monoclinic MnSb2S4 (C2/m), +1.5% biaxial strain in the (001) plane by rev-vdW-DF2 → maximum local spin moment 4.207 μB, total energy per atom referenced to zero strain 2.592 meV atom⁻¹, mean in-plane stress (negative in compression) 1.258 GPa
Cr2Ta3C (P4132) by GGA-PBE → volume 14.2 Å3/atom